According to HSE06, rhombohedral Ca₃Ge₄S₇ (R3, #146) has a computed least direct gap of 2.39 eV.

At the r²SCAN level, rhombohedral Sc₄ZrN₄ (101̄4) (R3̄m, #166) shows a surface energy of 1.85 J/m².

At the r²SCAN level, W9Tc11Zn3Si37 (P4mm) shows an energy of formation of -0.39 eV per atom.

According to r²SCAN, cubic LaCu₃Ti₄O₁₂ (211) (Im3̄, #204) has a surface energy of 1.28 J/m².

According to HSE06, Ca4Bi2O (I4/mmm) has a computed band gap of 1.42 eV.

At the r²SCAN level, CsLaRu4As4 (Cmmm) shows a shear modulus of 36 GPa and a Young's modulus of 96 GPa.

According to r2SCAN+rVV10, interstitial H (Hᵢ) in cubic Pb₇InTe₈ (Fm3̄m, #225) has a binding energy of one added H atom of -0.49 eV, a volume that one added H atom takes up of 18.2 Å³ and a change of the cell's net moment with one H atom added of 0.00 μB.

At the r²SCAN level, tetragonal LaTa₂Ru₃ (P4/mmm, #123) shows a surface energy of the lowest termination of the easiest face of 0.78 J/m² and a work function of the lowest termination of the easiest face of 2.00 eV.

At the r²SCAN level, the (10-11) surface of Ga5Al3GeO14 (R3) (remark: may be polar) shows a surface energy of 1.53 J/m².

At the r²SCAN level, hexagonal FeCo₆Ni (P6̄m2, #187) shows an energy of formation of 0.03 eV per atom.

According to r²SCAN, monoclinic TlV₈Se₁₄S₂ (P2/m, #10) has a shear modulus of 11 GPa and a Young's modulus of 27 GPa.

At the G0W0 with spin-orbit coupling level, monoclinic CsBeSiH₅ (C2/m, #12) shows a computed band gap of 5.93 eV.

At the HSE06 level, hexagonal ScAlO₃ (scandium aluminate) (P6₃cm, #185) shows a computed least direct gap of 6.35 eV.

According to r²SCAN, orthorhombic LuHf₂IrGeAs (Pmmn, #59) has an energy of formation of -1.08 eV per atom.

According to r²SCAN, monoclinic Dy₂Pt₂O₇ (P2₁, #4) has a bulk modulus of 180 GPa.

According to r²SCAN, the (111) surface of HfZrO4 (Pban) has a surface energy of 1.29 J/m².